Computed values

## Mo(C6H6)2 adsorbed on β-Si3N4(0001) with 6.0 NH2 and 6.0 NH per nm², coverage 0.67 per nm², intact
r2SCAN+rVV10 results
min. nonbonded d(Mo···H), Mo in adsorbate, H in surface: 3.18 Å
largest Δr(Mo–C) upon adsorption: 0.021 Å

## CrB-type NbB (space group Cmcm)
r2SCAN + spin-orbit coupling + Boltzmann transport results
remark: the same calculation in r2SCAN missed its lab check
electrical resistivity due to phonon scattering at 373 K, current along a: 17.7 uOhm cm
electrical resistivity due to phonon scattering at 373 K, current along b: 12.3 uOhm cm
ρph along the c axis at 373 K: 11.6 uOhm cm
phonon-limited electrical resistivity at 373 K, averaged over directions: 13.4 uOhm cm

## (-111) surface of monoclinic HfO2, bare at first, then loaded with 5.3 HF per nm², reaction HF(g) → HF(surface, split or whole), 1.31 nm² supercell
HSE06//r2SCAN+rVV10 results
remark: not checked against measurements; a rebuilt layer, which a real surface needn't reach
coverage-averaged reaction energy, 0 → this coverage: -1.68 eV
interval-averaged reaction energy (coverage from 3.1/nm² to the current coverage): -1.46 eV

## reaction Ni(iPr-amd)2(g) + 2 SiH3CH3(g) → NiSi2(s) + 2 CH3CH(CH3)NCCH2(g) + 2 CH3CN(g) + 2 C2H2(g) + 9 H2(g), iPr-amd: N,N'-diisopropylacetamidinate
optB88-vdW//rev-vdW-DF2 results
remark: this method missed its lab check, putting depositions too far uphill
reaction energy (electronic): 11.34 eV
thermodynamic driving force as ΔG of reaction at 200 °C, each gas at 1 bar: 1.45 eV
thermodynamic driving force as ΔG of reaction at 300 °C, each gas at 1 bar: -0.23 eV
thermodynamic driving force as ΔG of reaction at 400 °C, each gas at 1 bar: -1.93 eV